Simulation summary

Formula	Symmetry	System	Method	Remark	Result
TiMo2GaC2	P63/mmc	Zn_Ga center, site fraction 1/8	HSE06	-	average DOS within approximately ±0.4 eV of the Fermi level 0.319 states/eV per atom
VRh4Pt4(110) surface	I4/mmm	t_film = 5.8 Å	PET-OMat-S (machine-learned potential)	-	E_surf 2.0 J/m²
BaIrSnGe(100) surface	P4/nmm	t_film = 4.2 Å	r2SCAN	-	work function Φ 4.0 eV
TeSe	P212121	(001) surface, 5.6 Å film	AM05	-	electron affinity χ 3.5 eV
Fe2Ga3(0001) surface	P-3m1	t_film = 14.6 Å	HSEsol	-	work function Φ 4.8 eV
Ti5In	-	thin film exposing the (010) face, t ≈ 12 Å, outermost Ti atoms replaced with Zr	r2SCAN	-	work function Φ 4.2 eV
Mg3RhCu2In3	P-62m	(10-10) surface, 19.7 Å film	SOGGA	doubtful: it includes the strain energy of another functional's geometry	E_surf 1.0 J/m²
PbSeO4	P21/c	(001) surface, 3.5 Å film	r2SCAN	-	electron affinity χ 3.1 eV
Sc2TeSe	P-6m2	(11-20) surface, 7.7 Å film	HSE06	-	calculated VBM–CBM gap 0.0 eV
Ni5Cu(110) surface	P4/mmm	t_film = 3.5 Å	PBEsol	-	work function Φ 5.1 eV
Zr4Mn	I4/m	-	HSE06	-	average DOS within approximately ±0.2 eV of the Fermi level 0.733 states/eV per atom
Ir5AuZn6	Immm	Au_Ir× center (site 3 of 3), 24-atom cell, μ_i = μ_i(pure element)	r2SCAN+SOC	doubtful: it includes the strain energy of another functional's geometry	energy of formation -0.2 eV
TaMoReS6	-	2D sheet	LDA	-	ionization potential (IP) 5.8 eV
Au4Si	I-42m	-	PET-MAD-S 1.6 (machine-learned potential)	-	E_form 0.0 eV per atom
Nb3W3Mo2	Immm	-	r2SCAN	-	average DOS within approximately ±0.2 eV of the Fermi level 0.461 states/eV per atom
ZrRuSb	F-43m	Si substituting for Sb, 1 in 8	PBEsol+DMFT	-	largest long-lived d-shell local moment in the paramagnetic state 0.151 μ_B; max. d-shell μ_inst 1.458 μ_B
UMnO4	Imma	-	TASK	-	highest spin moment of any atom 4.402 μ_B; median of the optical transition energies 1.775 eV
Pb4SnTe5	I4/mmm	(100) surface, 9.1 Å film	HSEsol	-	ionization potential (IP) 4.8 eV
CoAsTe	P213	(001) surface, 8.9 Å film	SCAN+rVV10	-	electron affinity χ 4.7 eV
ordered Rb0.2Na0.8I	C2/m	-	PBEsol	-	E_form -1.4 eV per atom
ScZr8(10-10) surface	P6/mmm	t_film = 14.9 Å	r2SCAN	-	average DOS within approximately ±0.2 eV of the Fermi level 1.115 states/eV per atom
W3Se5S	Cm	-	GFN1-xTB (tight binding)	doubtful: it relaxed to a cell whose proportions differ from the given one's by over 8%	bulk elastic modulus 56 GPa
RbMnO4	Pnma	Tc_Mn center, site fraction 1/4	DSH	-	calculated largest energy gap near the Fermi level 6.271 eV; calculated gap between the highest occupied and lowest unoccupied levels 6.271 eV
Hf5Ga3	P63/mcm	neutral Hf vacancy (8-fold site), 32-atom cell	PBEsol	-	average DOS within approximately ±0.4 eV of the Fermi level 0.801 states/eV per atom